Computed values

Q: What does OFR2 give for TiCd2 (space group P4/nmm) (remark: doubtful)?
A: The density of states N(E) averaged over approximately E$_F$ ± 0.2 eV is 0.625 states/eV per atom.

Q: What does r2SCAN give for K$_2$AlGaSe$_4$ (space group I$\bar{4}$)?
A: The conduction-band effective mass is 0.31 m_0.

Q: What does r2SCAN give for Cs$_2$SbOF$_5$ (space group I4mm) (remark: doubtful: two programs disagree under PBEsol)?
A: The cell volume per atom is 21.8 Å³/atom.

Q: What does LDA give for CsLiTeBr4Cl2 (space group C2)?
A: The computed energy gap is 2.59 eV.